Computed values

[DD-r2SCAN] 4H-silicon carbide (#186), Cl(C), most stable geometry for each charge state (remark: its two charges lie on unlike sites or axes; not checked against measurements): charge-state transition level (3+/2+) referenced to the VBM = 1.87 eV, pressure coefficient of ε(+3/+2) − EV = 7 meV/GPa, d[EC − ε(+3/+2)]/dP = -4 meV/GPa
[G0W0 from r2SCAN + r2SCAN+rVV10 relaxation energies] monoclinic arsenic selenide (#14), H(Se), occupying 4e with 2 As neighbours at an average 2.41 Å (remark: a charge may not be stable; not converged with the cell's size; not checked against measurements): charge-state transition level (0/-) referenced to the VBM = 1.14 eV
[r²SCAN] wurtzite GaN (P63mc), As on N's site next to a vacancy of Ga, net spin 1 μB at charge -2 and 0 μB at charge -3 (remark: one charge would lose its carrier to a band; this method missed its lab check): charge-state transition level (2-/3-) referenced to the VBM = 2.53 eV, charge-state transition level (2-/3-) under the CBM = -0.17 eV
[r2SCAN+rVV10] In adatom defect in free-standing monolayer WSe₂ (2H phase) (remark: such values missed their lab check): charge-state transition level (+/0) referenced to the VBM = 1.24 eV, charge-state transition level (+/0) under the CBM = 0.46 eV, defect level ε(+1/0) with respect to the vacuum level = -4.10 eV, charge-state transition level (0/-) referenced to the VBM = 2.02 eV, charge-state transition level (0/-) under the CBM = -0.32 eV, defect level ε(0/-1) with respect to the vacuum level = -3.32 eV
[HSE] cubic yttria (#206), Li(Y), Wyckoff 8a site, 6-fold coordinated by O, mean neighbour distance 2.28 Å (remark: a charge may not be stable; the host's gap may be too narrow): charge-state transition level (3+/2+) referenced to the VBM = 0.18 eV, charge-state transition level (3+/2+) under the CBM = 5.48 eV
[r²SCAN] substitutional nitrogen impurity (N_O) in an amorphous oxide of In and Zn in the atomic ratio 1:3, on a fourfold-coordinated O site with Zn (1.96, 1.96, 1.99 Å) and In (2.18 Å) neighbors in the pristine host (remark: a learned potential made the glass; not checked against measurements, and a related check on crystals missed; one site in one model; may include the glass's own relaxation; in a larger cell the conduction band may take its electrons): charge-state transition level (+/-) referenced to the VBM = 0.42 eV
[DD-r2SCAN] monoclinic ZrO2 (P21/c), Ni on Zr's site, in its lowest form at each charge (remark: not checked against measurements): charge-state transition level (-/2-) referenced to the VBM = 1.61 eV, pressure coefficient of ε(-1/-2) − EV = 24 meV/GPa, d[EC − ε(-1/-2)]/dP = -22 meV/GPa
[HSE] α-aluminum oxide, Hᵢ–Hᵢ pair, most stable geometry for each charge state (remark: not checked against measurements): charge-state transition level (2+/0) referenced to the VBM = 4.11 eV, pressure coefficient of ε(+2/0) − EV = -11 meV/GPa, d[EC − ε(+2/0)]/dP = 62 meV/GPa
[DD-RSH-CAM] alpha-aluminium fluoride, C(Al) (remark: the host's gap may be too wide; this method missed its lab check): charge-state transition level (-/2-) referenced to the VBM = 11.77 eV, charge-state transition level (-/2-) under the CBM = 3.75 eV, charge-state transition level (2-/3-) referenced to the VBM = 12.56 eV, charge-state transition level (2-/3-) under the CBM = 2.95 eV
[DD-RSH-CAM] ferroelectric lithium tantalate (#161), Zn(Ta): charge-state transition level (3+/2+) referenced to the VBM = 1.27 eV, charge-state transition level (3+/2+) under the CBM = 5.35 eV, charge-state transition level (0/3-) referenced to the VBM = 2.55 eV, charge-state transition level (0/3-) under the CBM = 4.07 eV
[HSE] ordered Hf₀.₅Zr₀.₅O₂ (#7), Pt(Hf), net spin moment: 1 μB for charge -1, 0 μB for charge -2, metastable defect configuration for charge -2: charge-state transition level (-/2-) referenced to the VBM = 3.08 eV, charge-state transition level (-/2-) under the CBM = 2.54 eV
[r²SCAN] nitrogen-on-oxygen substitutional defect in amorphous indium-gallium-zinc oxide (In:Ga:Zn molar ratio of 2:1:1), on O site, pre-defect bond distances to Ga/In/In = 1.87/2.10/2.25 Å (remark: a learned potential made the glass; not checked against measurements, and a related check on crystals missed; one site in one model): charge-state transition level (+/-) referenced to the VBM = 0.77 eV
[r2SCAN with HSE06 band edges] diamond cubic silicon, vanadium interstitial (remark: a lower state may be missing; less sure for a partly filled d or f shell; a charge may not be stable): charge-state transition level (0/-) referenced to the VBM = 1.13 eV, charge-state transition level (0/-) under the CBM = 0.01 eV
[G0W0 from r2SCAN + r2SCAN relaxation energies] sphalerite zinc selenide, Pᵢ (remark: a lower state may be missing; a charge may not be stable; the host's gap may be too narrow; not converged with the cell's size; not checked against measurements): charge-state transition level (2+/+) referenced to the VBM = 0.42 eV
[r²SCAN] monoclinic hafnia (#14), N(O), at the O site with 3 Hf neighbors (average distance 2.08 Å), spin moment 1 μB in the +2 charge state and 0 μB in the +1 charge state, with the +1 charge state in a metastable structure (remark: it has rearranged away from the named sites; one charge is never the lowest (negative U); this method missed its lab check): charge-state transition level (2+/+) referenced to the VBM = 1.27 eV, charge-state transition level (2+/+) under the CBM = 3.31 eV
[DD-r2SCAN] wurtzite aluminum nitride (#186), Be(Al)–v(Al) pair, net spin moment: 1 μB for charge +1, 0 μB for charge 0, metastable defect configuration for charge 0 (remark: the same atoms are lower as another defect): charge-state transition level (+/0) referenced to the VBM = 2.12 eV, charge-state transition level (+/0) under the CBM = 4.53 eV
[r²SCAN] InGaZnO₄ (IGZO) (#10), N(O), cation-ordered cell, O site with 2 Ga + 2 Zn neighbours and average bond length 2.03 Å, M = 1 μB at charge 0, M = 0 μB at charge -1 (remark: this method missed its lab check): charge-state transition level (0/-) referenced to the VBM = 1.29 eV, charge-state transition level (0/-) under the CBM = 0.50 eV
[r2SCAN with HSE06 band edges] wurtzite beryllium oxide (#186), vanadium substituting for beryllium (remark: less sure for a partly filled d or f shell; the host's gap may be too narrow; this method missed its lab check): charge-state transition level (-/2-) referenced to the VBM = 8.75 eV, charge-state transition level (-/2-) under the CBM = 0.81 eV
[HSE] adatom of Ti on the Se face of free-standing Janus 2H-MoSSe monolayer (remark: the same atoms are lower as another defect; such values missed their lab check): charge-state transition level (+/0) referenced to the VBM = 1.36 eV, charge-state transition level (+/0) under the CBM = 0.74 eV, defect level ε(+1/0) with respect to the vacuum level = -4.71 eV, charge-state transition level (0/-) referenced to the VBM = 2.22 eV, charge-state transition level (0/-) under the CBM = -0.12 eV, defect level ε(0/-1) with respect to the vacuum level = -3.84 eV
[HSE] β-gallium(III) oxide, Br(O), 4i Wyckoff site, 3 Ga neighbours, mean distance 1.91 Å (remark: a charge may not be stable; the carriers may be the host's own; the host's gap may be too narrow; this method missed its lab check): charge-state transition level (2+/+) referenced to the VBM = 0.07 eV, charge-state transition level (2+/+) under the CBM = 4.16 eV
[DD-RSH-CAM] hexagonal lanthana (#164), Sb(La) (remark: r2SCAN misplaces the host's 4f levels; the host's gap may be too wide): charge-state transition level (2+/0) referenced to the VBM = 3.28 eV, charge-state transition level (2+/0) under the CBM = 3.00 eV
[rev-vdW-DF2] Y on Mo's site beside a vacancy of S in free-standing monolayer 2H-MoS2 (remark: its spin or shape changed in this method; such values missed their lab check): charge-state transition level (0/-) referenced to the VBM = 0.74 eV, charge-state transition level (0/-) under the CBM = 0.99 eV, defect level ε(0/-1) with respect to the vacuum level = -5.42 eV, charge-state transition level (-/2-) referenced to the VBM = 1.79 eV, charge-state transition level (-/2-) under the CBM = -0.06 eV, defect level ε(-1/-2) with respect to the vacuum level = -4.37 eV
[HSE] beta-Si3N4 (P63/m), Os on Si's site, net spin 0 μB at charge -2 and 1 μB at charge -3 (remark: one charge is never the lowest (negative U); the spin is unsure): charge-state transition level (2-/3-) referenced to the VBM = 4.10 eV, charge-state transition level (2-/3-) under the CBM = 1.67 eV
[r²SCAN] α-quartz silica (#154), Hg(Si), overall spin moment 1 μB when the defect charge is +1, 0 μB when it is 0 (remark: it has rearranged away from the named sites; the same atoms are lower as another defect; this method missed its lab check): charge-state transition level (+/0) referenced to the VBM = 0.20 eV, charge-state transition level (+/0) under the CBM = 6.40 eV